Calculated properties

Crystal  Method  Remark  Result
lone Mo atom adsorbed on H-covered Si(100)-2×1 (two H per dimer, one on each Si atom)  rev-vdW-DF2  the same calculation in r2SCAN+rVV10 missed its lab check on barriers; the adatom is metastable, as it's lower once it enters or rearranges the surface; it may sink or react before it hops; it lies within the top layers, so is no ordinary adatom; it has partly or wholly broken a bond of the surface; assumes that the spin changes freely along the path  hopping diffusion barrier in the second easiest direction 1.439 eV
Mo monomer on bare GaN(10-10)  HSE06//r²SCAN+rVV10  the same calculation in r2SCAN+rVV10 missed its lab check on barriers; the adatom is metastable, as it's lower once it enters or rearranges the surface; assumes that the spin changes freely along the path  hopping diffusion barrier in the second easiest direction 1.414 eV
single Ru adatom on W(110)-(2×1)-O with 0.5 ML of O in threefold hollow sites  r²SCAN+rVV10  this method missed its lab check on barriers; the adatom is metastable, as it's lower once it enters or rearranges the surface; a lower route may have been missed  hopping diffusion barrier in the second easiest direction 1.397 eV
one Ta atom adsorbed on the (111) face of TiN terminated by NH in place of every atom of the next N plane  r²SCAN+rVV10  this method missed its lab check on barriers; the adatom is metastable, as it's lower once it enters or rearranges the surface; it may sink or react before it hops; it has partly or wholly broken a bond of the surface; an idealized termination  hopping diffusion barrier in the second easiest direction 1.720 eV
Ir/Cu(110) (single adatom, 1.5% biaxial compression)  RPBE  not checked against measurements; the adatom is metastable, as it's lower once it enters or rearranges the surface  hopping diffusion barrier in the second easiest direction 2.220 eV; barrier for exchange with a surface atom 0.180 eV
one Al adatom on Al(111) with substitutional Co at x = 0.25 in the first atomic layer  RPBE  not checked against measurements; the adatom is partly embedded, or the surface buckles under it; probably depends on the cell's size; the clean slab's structure differs between functionals; the added element's arrangement is assumed  hopping diffusion barrier in the second easiest direction 1.360 eV